Calculated properties

1. B- and P-doped silica glass with B:P:Si = 3:2:14 (simulated as Si28B6P4O75), reaction P=O + HF → P(F)-OH of one molecule with one P=O bond, at one 1.45 Å bond picked as typical, with the attacked P bonded to O at 1.45, O at 1.57, O at 1.57 and O at 1.58 Å, and the double bond's O to P at 1.45 Å, the 2nd of 2 such: r2SCAN on r2SCAN+rVV10 geometries (remark: not checked against measurements; the glass is a bond-switching model) pre-reaction complex (PRC) formation energy from the free gas molecule and the empty glass host -0.75 eV
2. Sc2O3 in non-crystalline form, reaction Sc-O + H2O → Sc-OH + H-O of one molecule with one Sc-O bond, attack at the Sc of one ScO7 unit, on a typical 2.31 Å bond whose leaving O is shared by 4 Sc at 90°, 100° and 132° to it: r2SCAN+rVV10 (remark: not checked against measurements; a learned potential made the glass; other bonds change too; the search is unsure in glasses with a metal) pre-reaction complex (PRC) formation energy from the free gas molecule and the empty glass host 0.80 eV
3. SiOₓ glass (x = 1.5, simulated as Si44O66), reaction Si-Si + NH3 → Si-NH2 + H-Si of one molecule with one Si-Si bond, at one 2.34 Å bond picked as typical, with the attacked Si bonded to 2 O and 2 Si, and the leaving Si to 4 Si at angles of 96°, 97° and 104° to the bond: PBE0-D3(BJ) on r2SCAN+rVV10 geometries (remark: not checked against measurements; the glass is a bond-switching model; other bonds change too) pre-reaction complex (PRC) formation energy from the free gas molecule and the empty glass host -0.66 eV
4. amorphous SiOCN with 11% H (modelled as Si40O40N18C10H14), reaction Si-N + H2O → Si-OH + H-N of one molecule with one Si-N bond, at one 1.72 Å bond picked as typical, with the attacked Si bonded to 2 O and 2 N, and the leaving N to 3 Si at angles of 122° and 127° to the bond: PBE0-D3(BJ) on r2SCAN+rVV10 geometries (remark: not checked against measurements; the glass is a bond-switching model) pre-reaction complex (PRC) formation energy from the free gas molecule and the empty glass host -0.27 eV